Simulation summary

| compound | theory | surface energy γ [J/m2] |
|---|---|---|
| D019 AlLa3(21-30) surface | DFT-r2SCAN | 0.87 |